DFT results

| Formula | Space group | System | Functional | Result |
|---|---|---|---|---|
| Fe₅Si | P-3m1, No. 164 | -0.5% biaxial strain in the (0001) plane | PET-OMat-S (machine-learned potential) | energy relative to the unstrained structure 0.703 meV atom⁻¹; mean in-plane stress σ∥ (positive = tensile) -2.040 GPa |
| Lu₃CuO₆ | P-1, No. 2 | +1.5% uniaxial strain along [010] | DFT-PBEsol | energy relative to the unstrained structure 2.331 meV atom⁻¹; uniaxial tensile stress (negative in compression) 4.331 GPa |
| Fe3PdNi12 | P4/mmm | +3% shear strain between [001] and [110] | EAM (force field) | energy relative to the unstrained structure 3.481 meV atom⁻¹; τ_shear 3.273 GPa |
| MgVF₆ | C2/m, No. 12 | -2% biaxial strain in the (100) plane | MACE-MPA-0+D3(BJ) (machine-learned potential) | energy relative to the unstrained structure 3.272 meV atom⁻¹; mean in-plane stress σ∥ (positive = tensile) -1.845 GPa |
| Ru₇Al | Fm-3m, No. 225 | +6.75% shear strain between [110] and [001] | PET-MAD-S 1.6 (machine-learned potential) | energy relative to the unstrained structure 31.31 meV atom⁻¹; τ_shear 10.92 GPa |
| HfSn2S6 | - | sheet, +4.8% biaxial strain in its plane | PET-OMat-S (machine-learned potential) | energy relative to the unstrained structure 41.48 meV atom⁻¹; mean normal membrane stress (tension positive) 3.168 N/m |
| C₂Cl₄N₃P | Cmcm, No. 63 | +1.5% biaxial strain in the (010) plane | DFT (LDA) | energy relative to the unstrained structure 0.645 meV atom⁻¹; mean in-plane stress σ∥ (positive = tensile) 0.357 GPa |
| Sn7S6Se | R-3 | +2.25% biaxial strain in the (11-20) plane | DFT-PBEsol | energy relative to the unstrained structure 7.008 meV atom⁻¹; mean in-plane stress σ∥ (positive = tensile) 2.068 GPa |
| Ba₂SeH₂ | I4/mmm, No. 139 | +1.6% uniaxial strain along [100], other dimensions held | DFT-PBEsol | energy relative to the unstrained structure 1.310 meV atom⁻¹; uniaxial tensile stress (negative in compression) 1.248 GPa |
| Sn3Zr2SSe9 | P3m1 | +1.5% uniaxial strain along [11-20] | PET-MAD-S 1.6+D3(BJ) (machine-learned potential) | energy relative to the unstrained structure 1.749 meV atom⁻¹; uniaxial tensile stress (negative in compression) 1.437 GPa |
| C14 TaCo2 | P63/mmc | +1% biaxial strain in the (0001) plane | EAM (force field) | energy relative to the unstrained structure 2.431 meV atom⁻¹; mean in-plane stress σ∥ (positive = tensile) 2.892 GPa |
| VMn₃Se₆ | R-3, No. 148 | +1.6% biaxial strain in the (0001) plane, other dimensions held | SevenNet-0 (machine-learned potential) | energy relative to the unstrained structure 3.657 meV atom⁻¹; mean in-plane stress σ∥ (positive = tensile) 1.740 GPa |
| antiperovskite Ti₃InN | - | +2% biaxial strain in the (001) plane | PET-OMat-S (machine-learned potential) | energy relative to the unstrained structure 4.814 meV atom⁻¹; mean in-plane stress σ∥ (positive = tensile) 2.646 GPa |
| Np₃Se₄ | I-43d, No. 220 | +2.4% uniaxial strain along [001] | MACE-MPA-0 (machine-learned potential) | energy relative to the unstrained structure 5.214 meV atom⁻¹; uniaxial tensile stress (negative in compression) 2.867 GPa |
| double perovskite LiLa₂NbO₆ | - | +1% uniaxial strain along [001] | DFT-r2SCAN | energy relative to the unstrained structure 0.543 meV atom⁻¹; uniaxial tensile stress (negative in compression) 1.405 GPa |
| In₄BNP₄ | R3m, No. 160 | -3.6% uniaxial strain along [0001], other dimensions held | DFT-PBEsol | energy relative to the unstrained structure 16.28 meV atom⁻¹; uniaxial tensile stress (negative in compression) -7.102 GPa |
| Cu₂TiSe₂Te | Imm2, No. 44 | -1.5% biaxial strain in the (001) plane | SevenNet-0 (machine-learned potential) | energy relative to the unstrained structure 0.971 meV atom⁻¹; mean in-plane stress σ∥ (positive = tensile) -0.445 GPa |
| Rb₃KCa₂Pb₂ | Pm, No. 6 | +0.5% biaxial strain in the (100) plane | DFT-r2SCAN | energy relative to the unstrained structure 0.086 meV atom⁻¹; mean in-plane stress σ∥ (positive = tensile) 0.072 GPa |
| Al₅PSb₄ | R3m, No. 160 | +0.5% biaxial strain in the (0001) plane | PET-MAD-S 1.6+D3(BJ) (machine-learned potential) | energy relative to the unstrained structure 0.549 meV atom⁻¹; mean in-plane stress σ∥ (positive = tensile) 0.619 GPa |
| Na2ZnBr4 | Cmmm | +2% biaxial strain in the (001) plane | DFT-r2SCAN | energy relative to the unstrained structure 2.113 meV atom⁻¹; mean in-plane stress σ∥ (positive = tensile) 0.633 GPa |
| CoIn2TiO6 | R3 | +0.75% biaxial strain in the (0001) plane | PET-OMat-S (machine-learned potential) | energy relative to the unstrained structure 1.385 meV atom⁻¹; mean in-plane stress σ∥ (positive = tensile) 2.373 GPa |
| Ge4Si7C | P3m1 | +0.75% biaxial strain in the (0001) plane | PET-MAD-S 1.6 (machine-learned potential) | energy relative to the unstrained structure 1.303 meV atom⁻¹; mean in-plane stress σ∥ (positive = tensile) 1.424 GPa |
| C₆H₁₁NO₅ | P1, No. 1 | +1.5% uniaxial strain along [010], other dimensions held | r2SCAN+D3(BJ) | energy relative to the unstrained structure 0.287 meV atom⁻¹; uniaxial tensile stress (negative in compression) 0.711 GPa |
| KErO₂ | R-3m, No. 166 | +1.6% uniaxial strain along [0001], other dimensions held | PET-OMat-S (machine-learned potential) | energy relative to the unstrained structure 1.760 meV atom⁻¹; uniaxial tensile stress (negative in compression) 2.176 GPa |
| Ga₄AlSb₅ | Cm, No. 8 | -1.6% biaxial strain in the (11-20) plane | DFT-r2SCAN | energy relative to the unstrained structure 5.730 meV atom⁻¹; mean in-plane stress σ∥ (positive = tensile) -1.958 GPa |
| elemental tin | Cmcm, No. 63 | +3% biaxial strain in the (001) plane, other dimensions held | r2SCAN+D3(BJ) | energy relative to the unstrained structure 19.85 meV atom⁻¹; mean in-plane stress σ∥ (positive = tensile) 2.600 GPa |
| Pd₄AuIn | C2/m, No. 12 | +0.8% biaxial strain in the (001) plane | PET-OMAD-S (machine-learned potential) | energy relative to the unstrained structure 1.149 meV atom⁻¹; mean in-plane stress σ∥ (positive = tensile) 1.456 GPa |
| MnPdNiGa | I-4m2, No. 119 | +2% biaxial strain in the (001) plane, other dimensions held | PET-OMat-S (machine-learned potential) | energy relative to the unstrained structure 8.615 meV atom⁻¹; mean in-plane stress σ∥ (positive = tensile) 4.926 GPa |
| hexagonal gadolinium(III) oxide | - | +1.5% biaxial strain in the (10-10) plane | rigid-ion Morse (force field) | energy relative to the unstrained structure -0.807 meV atom⁻¹; mean in-plane stress σ∥ (positive = tensile) -0.423 GPa |
| TiMnO₃ | R3c, No. 161 | -2.4% biaxial strain in the (0001) plane, other dimensions held | MACE-MPA-0 (machine-learned potential) | energy relative to the unstrained structure 17.37 meV atom⁻¹; mean in-plane stress σ∥ (positive = tensile) -10.63 GPa |
| GeAs₂Te₄ | R-3m, No. 166 | -1% uniaxial strain along [11-20] | rev-vdW-DF2 | energy relative to the unstrained structure 0.615 meV atom⁻¹; uniaxial tensile stress (negative in compression) -0.708 GPa |
| CdHgSSe | Ima2, No. 46 | +2% biaxial strain in the (001) plane | DFT-r2SCAN | energy relative to the unstrained structure 2.577 meV atom⁻¹; mean in-plane stress σ∥ (positive = tensile) 0.772 GPa |